Calculated properties

formula & symmetry & system & theory & remark & result \\
\hline
monoclinic hafnium oxide & - & pair made of a Si atom occupying a Hf lattice site and interstitial Li, charge 0, spin 1/2, about C1 symmetry, nucleus: Si with 3 O at 1.64 to 1.67 Å and 1 Li at 2.36 Å, part of the defect and with the most spin & HSE06 & this charge is never the stable one; the isotropic part lacks core polarization & isotropic hyperfine interaction with the ²⁹Si nucleus -1320 MHz; anisotropic part b of the silicon-29 hyperfine interaction (where A∥ = a + 2b) -62.5 MHz \\
amorphous Ga-Zn mixed oxide with a molar Ga-to-Zn ratio of 5:1 & - & O atom (bonded to 2 Ga and 2 Zn; 2.88 Å from the defect) at interstitial H (charge -1; as H on metal; nearest metals Ga at 1.6 Å, Ga at 2.6 Å, Ga at 2.7 Å, Ga at 2.8 Å and Zn at 2.9 Å) & r2SCAN & not checked against measurements; a learned potential made the glass; usually not the lowest form at this charge; without the cell's charged background, about 0.2 eV higher per unit of positive charge; with the core hole its sign may differ & O 1s binding energy shift without final-state effects, relative to the O average in the defect-free film 0.77 eV; change in the atom's initial-state O 1s binding energy on introducing the defect 0.64 eV \\
amorphous In-Ga oxide (In:Ga = 1:2) & - & Ga atom (bonded to 4 O; 3.96 Å from the defect) at interstitial H (charge +1; as a hydroxyl; nearest metals Ga at 2.4 Å, In at 2.6 Å, In at 2.7 Å, In at 3.0 Å and Ga at 3.1 Å) & r2SCAN & not checked against measurements; a learned potential made the glass; without the cell's charged background, about 0.2 eV higher per unit of positive charge; with the core hole its sign may differ & Ga 1s binding energy shift without final-state effects, relative to the Ga average in the defect-free film -0.03 eV; change in the atom's initial-state Ga 1s binding energy on introducing the defect 0.13 eV \\
silylated SiO$_2$ (α-cristobalite, (101) face) with 2.4 –OSi(CH₃)₃ and 2.4 residual OH per nm² & - & Cl atom (bonded to Sn; Cl-Sn 2.34 Å) of intact adsorbed SnCl4, coverage 0.61 × 10¹⁴ cm⁻² & HSE06 ΔSCF on r2SCAN+rVV10 geometries & its lab check passed, but had no case like this; one of several forms of this termination & Cl 2p3/2 BE (vs. E$_{vac}$ of the adsorbate-free surface, one-point calibration to experiment) 204.05 eV \\
β-silicon nitride & P6$_3$/m, #176 & Pd atom occupying a Si lattice site, charge -3, spin 1/2, about C1 symmetry, nucleus: Pd with 4 N at 2.01 to 2.26 Å and 1 Si at 2.41 Å, part of the defect and with the most spin & PBEsol on HSE06 geometries & - & atomic spin population (Voronoi partitioning) 0.560 electrons \\
interstitial Sn atom in hydrogenated amorphous carbon (a-C:H) containing 36 at.% H & - & E$_F$ − E$_{VBM}$ = E$_g$/2 & PBEsol on r2SCAN geometries & not checked against measurements; the glass is a bond-switching model; no lower charge was tried & energetically favored charge state 0.00 e \\
CoSi2 & Fm-3m & cleavage through a sheet of Sb on Si sites in the (111) plane, fluorite-type structure, 2.05 Sb per nm² or 1 per 4 primitive cells of the plane, neutral cell, cut between atomic planes 1.53 Å apart, with Si outermost on both sides & RPBE on rescaled r2SCAN geometries & not checked against measurements & rigid ΔW$_{sep}$ per Sb atom (doped minus pure crystal) -1.57 eV; critical stress σ$_c$ for rigid cleavage, estimated at the r²SCAN peak-stress opening 21.4 GPa; peak traction change Δσ$_{max}$/σ$_{max}$,0 relative to the pure crystal (estimated at the r²SCAN peak opening) -15.0 % \\
clean rutile GeO$_2$(110) & - & ordered monolayer of the phosphonic acid C18H39O3P (R-PO(OH)2 → RPO3H* + H*, R = octadecyl, H* on a surface anion), coverage 2.8 molecules nm⁻², 1 per surface cell & rev-vdW-DF2 & sensitive to the slab's thickness & number of gauche dihedrals in the tail chains 0 per cell; average number of bonds formed with the substrate 2 per molecule; average adsorbate–substrate bond length d(O–Ge) 1.97 Å \\
M-phase (P21/c) Hf$_{0.5}$Zr$_{0.5}$O$_2$ (100) film with 6 layers of metal ions and vacuum on both sides & - & alternating Hf/Zr layers, 1 substitution(s) of 2 F for one O per 27 Å² cell on each side & r2SCAN+rVV10 & not checked against measurements & mean Bader charge of the cations in cation layer 1, counted inward from the surface and averaged over the two faces 2.66 e; mean Bader charge of the cations in cation layer 2, counted inward from the surface and averaged over the two faces 2.66 e; mean Bader charge of the cations in cation layer 3, counted inward from the surface and averaged over the two faces 2.66 e \\
WSi2 & I4/mmm & Fe migration by the interstitial mechanism & r2SCAN & not checked against measurements; may not be converged with the cell's size; a lower path may be missing & solution energy at the highest saddle point, relative to bulk Fe 6.95 eV \\
zinc-blende indium phosphide & F$\bar{4}$3m, #216 & K atom occupying an In lattice site, defect charge -2, K in a relaxed off-site position, scattering by free carriers excluded, 1e20 defects per cm³ & HSE06 (partly with r2SCAN force constants) + T-matrix and Boltzmann transport & the same calculation in r2SCAN missed its lab check on dopants that give free carriers; the defect's scattering is probably a little low & lattice contribution to the thermal conductivity at 200 K 24.3 W m-1 K-1; lattice contribution to the thermal conductivity at 400 K 14.8 W m-1 K-1; lattice contribution to the thermal conductivity at 600 K 10.8 W m-1 K-1 \\
beta-gallium oxide & - & pair made of a Be atom occupying a Ga lattice site and a Li atom occupying a Ga lattice site, charge 0, spin 1/2, on the Ga site with 4 O at a mean 1.84 Å and the Ga site with 4 O at a mean 1.84 Å, about C1 symmetry, nucleus: O with 1 Be at 1.65 Å and 2 Ga at 1.86 to 2.06 Å, 2.32 Å from the atom with the most spin & r2SCAN on HSE06 geometries & - & electric quadrupole interaction constant eQV_zz/h of O-17 1.70 MHz; atomic spin population (Voronoi partitioning) 0.333 electrons \\